First-principles data

[rev-vdW-DF2//r²SCAN+rVV10] pristine Cu(111), reaction Ru(EtCp)2 → Ru(EtCp)* + EtCp* (Ru(EtCp)2 = bis(ethylcyclopentadienyl)ruthenium) at a full inhibitor layer of 1,3-diisopropylimidazol-2-ylidene (bound by IiPr → IiPr*; 1.3 per nm²), less one molecule per cell,, slab cell with a surface area of 1.48 nm² (remark: not checked against measurements): transition-state energy (relative to the separated reactants) = 1.26 eV, activation barrier (from the adsorbed state) = 2.28 eV, reaction energy (from the separated reactants to the adsorbed products) = -0.21 eV
[HSE06-D3(BJ)//r²SCAN+rVV10] methylated amorphous SiO2 as a model for SiOCH, with 2.8 Si–CH3 nm⁻² and 1.4 OH nm⁻², reaction O-[C3H9Si]* + Cu(dmap)2 → O-Cu(dmap)* + [C3H9Si]dmap (Cu(dmap)2 = bis(1-dimethylamino-2-propoxo)copper) at a full inhibitor layer of (dimethylamino)trimethylsilane (bound by SiMe3(NMe2) + H* → SiC3H9* + C2H7N; 0.7 per nm²), slab cell with a surface area of 1.45 nm² (remark: not checked against measurements; one patch of a glass that a learned potential made; the slab may have a lower form): transition-state energy (relative to the separated reactants) = 0.60 eV, activation barrier (from the adsorbed state) = 1.58 eV, reaction energy (from the separated reactants to the adsorbed products) = -0.21 eV, reaction energy (from the separated reactants to the separated products) = 0.47 eV
[rev-vdW-DF2//r²SCAN+rVV10] W(110), with half a layer of O in threefold hollows (2×1), reaction [C6H6N]* + HfCl4 → Cl* + [C6H6N]HfCl3 at a full inhibitor layer of aniline (bound by aniline → C6H6N* + ½ H2; 3.5 per nm²), 1.70 nm² cell (remark: not checked against measurements; from a constrained structure, not a true saddle; the top may be a constrained point on the way into the layer): transition-state energy (relative to the separated reactants) = 1.23 eV
[r²SCAN+rVV10] native oxide of molybdenum, modeled as amorphous MoO3 with 4.1 OH per nm², reaction [C5H5N]* + Ru(tmm)(CO)3 → [C5H5N]Ru(tmm)(CO)2* + CO (Ru(tmm)(CO)3 = tricarbonyl(trimethylenemethane)ruthenium) at a full inhibitor layer of pyridine (bound by pyridine → C5H4N* + H*; 2.0 per nm²), less one molecule per cell,, slab cell with a surface area of 1.46 nm² (remark: not checked against measurements; a structure isn't fully relaxed; from a constrained structure, not a true saddle; one patch of a glass that a learned potential made): transition-state energy (relative to the separated reactants) = 1.74 eV, activation barrier (from the adsorbed state) = 2.54 eV
[r²SCAN+rVV10] pristine Rh(111), reaction Hf(NMe2)4 → C8H23HfN4* + H* (by C-H scission; Hf(NMe2)4 = tetrakis(dimethylamido)hafnium) at a full inhibitor layer of butanethiol (bound by BuSH → C4H9S* + ½ H2; 7.0 per nm²), slab cell with a surface area of 0.99 nm² (remark: not checked against measurements; a surface atom is drawn up, over an unknown barrier; from a constrained structure, not a true saddle; r2SCAN+rVV10's magnetism here may be an artefact): transition-state energy (relative to the separated reactants) = 6.86 eV, activation barrier (from the adsorbed state) = 7.39 eV, shift of the transition-state energy by the inhibitor (inhibited less uninhibited surface, each at its best site) = 10.49 eV
[HSE06-D3(BJ)//r²SCAN+rVV10] wurtzite CoO(0001) with 5.7 bridging OH per nm² (a model of native cobalt oxide), reaction MoCl5 → MoCl4* + Cl* at a full inhibitor layer of butylphosphonic acid (bound by BuPO3H2 → PC4H10O3* + H*; 2.8 per nm²), slab cell with a surface area of 1.40 nm² (remark: not checked against measurements; from a constrained structure, not a true saddle): transition-state energy (relative to the separated reactants) = -0.23 eV, activation barrier (from the adsorbed state) = 1.17 eV, shift of the transition-state energy by the inhibitor (inhibited less uninhibited surface, each at its best site) = 4.00 eV
[HSE06-D3(BJ)//r²SCAN+rVV10] amorphous HfO2 with 6.7×10¹⁴ OH/cm², reaction O-[C3H9Si]* + ZnEt2 → O-ZnEt* + [C3H9Si]Et (ZnEt2 = diethylzinc) at a full inhibitor layer of (dimethylamino)trimethylsilane (bound by SiMe3(NMe2) + H* → SiC3H9* + C2H7N; 2.5 per nm²), less one molecule per cell,, slab cell with a surface area of 1.19 nm² (remark: not checked against measurements; one patch of a glass that a learned potential made): transition-state energy (relative to the separated reactants) = 1.06 eV, activation barrier (from the adsorbed state) = 2.18 eV, reaction energy (from the separated reactants to the adsorbed products) = -0.41 eV, reaction energy (from the separated reactants to the separated products) = 0.11 eV
[rev-vdW-DF2//r²SCAN+rVV10] pristine Ru(0001), reaction Ru(tmm)(CO)3 → C7H5O3Ru* + H* (by C-H scission; Ru(tmm)(CO)3 = tricarbonyl(trimethylenemethane)ruthenium) at a full inhibitor layer of octylphosphonic acid (bound by OctPO3H2 → PC8H18O3* + ½ H2; 5.7 per nm²), slab cell with a surface area of 1.57 nm² (remark: not checked against measurements; an inhibitor lifts off the surface, over an unknown barrier; from a constrained structure, not a true saddle; includes a rearrangement of the surface; the inhibitors move aside, over an unknown barrier): transition-state energy (relative to the separated reactants) = 8.38 eV, activation barrier (from the adsorbed state) = 8.68 eV, shift of the transition-state energy by the inhibitor (inhibited less uninhibited surface, each at its best site) = 11.42 eV
[rev-vdW-DF2//r²SCAN+rVV10] clean TiN(100), reaction [C8H17S]* + Ru(tmm)(CO)3 → [C8H17S]Ru(tmm)(CO)2* + CO (Ru(tmm)(CO)3 = tricarbonyl(trimethylenemethane)ruthenium) at a full inhibitor layer of 1-octanethiol (bound by OctSH → C8H17S* + ½ H2; 5.6 per nm²), slab cell with a surface area of 1.78 nm² (remark: not checked against measurements; a structure isn't fully relaxed; from a constrained structure, not a true saddle): transition-state energy (relative to the separated reactants) = 11.71 eV, activation barrier (from the adsorbed state) = 11.96 eV
[optB88-vdW//r²SCAN+rVV10] (0001) facet of hexagonal La2O3 bearing 10.0 hydroxyl (OH) groups per square nanometer, reaction O-H* + Hf(NMe2)4 → O-Hf(NMe2)3* + HNMe2 (Hf(NMe2)4 = tetrakis(dimethylamido)hafnium) at a full inhibitor layer of aniline (bound by aniline + OH* → C6H6N* + H2O; 3.3 per nm²), less one molecule per cell,, slab cell with a surface area of 1.20 nm² (remark: not checked against measurements; the slab has a lower form; the surface has many forms, and lower ones may exist): transition-state energy (relative to the separated reactants) = 0.07 eV, activation barrier (from the adsorbed state) = 1.23 eV, shift of the transition-state energy by the inhibitor (inhibited less uninhibited surface, each at its best site) = 1.68 eV, reaction energy (from the separated reactants to the adsorbed products) = -0.92 eV, reaction energy (from the separated reactants to the separated products) = -1.11 eV
[HSE06-D3(BJ)//r²SCAN+rVV10] a-Si3N4 surface bearing 4.3 NH2 groups and 4.3 NH groups per nm², reaction [C6H5O]* + Ru(EtCp)2 → EtCp* + [C6H5O]Ru(EtCp) (Ru(EtCp)2 = bis(ethylcyclopentadienyl)ruthenium) at a full inhibitor layer of phenol (bound by phenol → C6H5O* + H*; 1.7 per nm²), less one molecule per cell,, slab cell with a surface area of 1.16 nm² (remark: not checked against measurements; from a constrained structure, not a true saddle; its edge-sharing tetrahedra may be unusually reactive; one patch of a glass that a learned potential made; the slab has a lower form): transition-state energy (relative to the separated reactants) = 4.50 eV, activation barrier (from the adsorbed state) = 5.86 eV
[RPBE//r²SCAN+rVV10] pristine Mo(110), reaction CoCp(CO)2 → Co(C5H5)(CO)* + CO* (CoCp(CO)2 = dicarbonyl(cyclopentadienyl)cobalt), slab cell with a surface area of 1.12 nm² (remark: r2SCAN+rVV10 missed its lab check on barriers): transition-state energy (relative to the separated reactants) = -1.92 eV